Simulation summary

DFT-r2SCAN gives a substitutional Mg impurity at the In site paired with interstitial H in zinc-blende indium(III) phosphide (space group F-43m, cubic) (charge 0, atom: P with 1 Mg at 2.45 Å and 3 In at 2.54 to 2.55 Å, 2.4 Å from the defect) a ground-state Bader charge of P of -1.11 e and a Δq_Bader(P) relative to the pristine bulk of -0.29 e.